First-principles data

Within MACE-MPA-0 (machine-learned potential), In6ScBN8 (space group P-42m, no. 111) is found to have a lowest optical phonon at the zone centre (negative if imaginary) of 85.58 cm⁻¹.
Within PET-OMat-S (machine-learned potential), a sheet of ordered GaSe0.5S0.5 (+2% in-plane biaxial strain) (remark: without LO-TO splitting) is found to have a highest zone-center phonon frequency of 308 cm⁻¹.
Within PET-OMAD-S+D3(BJ) (machine-learned potential), MoSTe (space group R3m, no. 160) (remark: without LO-TO splitting) is found to have a highest zone-center phonon frequency of 414 cm⁻¹.
TaCrMo2N4 (space group P-6m2) (-2.25% uniaxial strain along [11-20]) was studied in DFT (r2SCAN), where its volume equals 10 Å³ per atom.